First-principles data

According to DFT (r2SCAN), ScZrZn4 [Immm] has a volume of 17.1 Å³ per atom.
At the DFT (r2SCAN) level, Mg2Rh5AuB2 [P4/mbm, tetragonal] shows a permittivity at 633 nm (ε1) of -1.8 and a permittivity at 633 nm (ε2) of 22.
At the DFT (r2SCAN) level, La2Pt4GeSb3 [P-4m2, tetragonal] shows an electrons per atom (filled shells, Ge 4s) of 1.6, a band centre from the Fermi level (filled shells, Ge 4s) of -8.56 eV, an electrons per atom (filled shells, Ge 4p) of 2.7, a band centre from the Fermi level (filled shells, Ge 4p) of -3.64 eV, an electrons per atom (filled shells, Sb 5s) of 1.5 and a band centre from the Fermi level (filled shells, Sb 5s) of -10.37 eV.
According to r2SCAN+rVV10 shifted to the HSE06 gap, C13H13N5S [P-1, triclinic] has a refractive index at long wavelengths of 1.83, an electronic permittivity of 3.33, a refractive index at 589 nm of 1.89, a birefringence at long wavelengths of 0.478, a birefringence at 589 nm of 0.547 and a Abbe number of 16.
According to r2SCAN+rVV10, SbSAt [Pnma, orthorhombic] has a volume of 31.3 Å³ per atom.
At the hybrid DFT (HSE06) level, selenium(IV) oxide [P212121, orthorhombic] shows a theoretical least direct gap of 4.81 eV and a theoretical band gap with spin-orbit coupling of 4.75 eV.
According to DFT (r2SCAN), Ti8NiCu3 [P4/mmm, tetragonal] has a mean Bader charge (Ni) of -1.42 e and a mean Bader charge (Cu) of -1.19 e.
According to r2SCAN+rVV10, Ba2Au4InBi3 [P-4m2, tetragonal] has a plasma frequency of 3.61 eV, a rms Fermi velocity of 6.23 ×10⁵ m/s, a resistivity times mean free path of 24.6 ×10⁻¹⁶ Ω m², a lowest plasma frequency of 2.07 eV, a highest plasma frequency of 4.17 eV and a resistivity times mean free path along best axis of 18.8 ×10⁻¹⁶ Ω m².
According to DFT (r2SCAN), Sr4RhPt [C2/c, monoclinic] has a mean Bader charge (Sr) of 1.09 e, a mean Bader charge (Rh) of -2.02 e and a mean Bader charge (Pt) of -2.35 e.
According to DFT (r2SCAN), LaGa2Al [Cmcm, orthorhombic] has a formation energy of -0.60 eV per atom.
According to DFT (r2SCAN), Ti5NbRu4 [P4/mmm, tetragonal] has a unscreened plasma energy of free electrons of 4.17 eV, a least unscreened plasma energy over polarisations of 3.16 eV, a lowest plasmon of 10.75 eV, a sunlight absorbed by an opaque piece of 41 %, a daylight through a 10 nm film of 12 % and a width of hyperbolic range of 0.00 eV.
According to DFT (r2SCAN), Gd2Zn17 [R-3m, rhombohedral] has a plasma frequency of 3.95 eV, a rms Fermi velocity of 6.69 ×10⁵ m/s, a resistivity times mean free path of 22.0 ×10⁻¹⁶ Ω m², a lowest plasma frequency of 3.92 eV, a highest plasma frequency of 3.99 eV and a resistivity times mean free path along best axis of 21.9 ×10⁻¹⁶ Ω m².
According to DFT (r2SCAN), NiPt3 [R-3m] has an elastic constant (C11) of 415 GPa, an elastic constant (C12) of 188 GPa, an elastic constant (C13) of 164 GPa, an elastic constant (C33) of 351 GPa, an elastic constant (C44) of 56.9 GPa and an elastic constant (C14) of 19.0 GPa.
According to r2SCAN+rVV10, BiHg4Se2Cl5 [P21/c, monoclinic] has a nearest neighbours (Hg–Se) of 2.49 Å, a nearest neighbours (Hg–Hg) of 2.58 Å and a nearest neighbours (Bi–Cl) of 2.65 Å.
At the r2SCAN shifted to the HSE06 gap level, GdGaO3 [R-3c] shows a refractive index at 589 nm (across c) of 2.08 and a refractive index at 589 nm (along c) of 2.01.
According to hybrid DFT (HSE06), CaPtF5 [C2/c] has a sizes of the largest moments within atomic spheres (Pt) of 0.52 μB.
According to DFT (r2SCAN), CsW2O2F9 [P2/c, monoclinic] has a volume of 16.8 Å³ per atom.
According to DFT (r2SCAN), Y2HfPt2 [P4/mbm, tetragonal] has a wavelength (dip in reflectance) of 400 nm and a reflectance (dip in reflectance) of 39 %.
According to DFT (r2SCAN), BaMg3Ga2 [C2/m, monoclinic] has a resistivity times mean free path along worst axis of 42.0 ×10⁻¹⁶ Ω m².
At the r2SCAN+U level, CuNiP2O7 [C2, monoclinic] shows a bulk over shear modulus of 2.28, a longitudinal sound speed of 7.07 km/s, a transverse sound speed of 3.72 km/s, a mean sound speed of 4.16 km/s, a Debye temperature of 563 K and a minimum lattice thermal conductivity of 1.7 W/(m K).
At the DFT (r2SCAN) level, Mn4GeC2As [P-6m2] shows a unscreened plasma energy of free electrons of 3.10 eV, a least unscreened plasma energy over polarisations of 2.55 eV, a lowest plasmon of 16.37 eV, a sunlight absorbed by an opaque piece of 44 %, a daylight through a 10 nm film of 22 % and a width of hyperbolic range of 0.00 eV.
At the r2SCAN+U level, Ba2CaCu2ZnO6 [P4/mmm, tetragonal] shows a largest spin moment within a sphere of 0.55 μB.
According to r2SCAN+rVV10, ZnBeTe2 [Pna21] has an elastic constant (C44) of 26.9 GPa, an elastic constant (C55) of 26.5 GPa and an elastic constant (C66) of 32.8 GPa.
At the DFT (r2SCAN) level, TiCrAl6 [P4/mmm, tetragonal] shows a log moment slope with log volume of 0.66 and a hydrostatic bulk modulus of 110 GPa.